- Co1 Mn1 Pt1 V1 (P-1): MACE-MPA-0 (machine-learned potential) shear modulus (Hill average) 114.2 GPa, Young's modulus (Hill average) 282.7 GPa, Poisson's ratio (Hill average) 0.237, longitudinal speed of sound in a polycrystal 5.367 km/s, transverse speed of sound in a polycrystal 3.150 km/s, elastic Debye temperature 442.4 K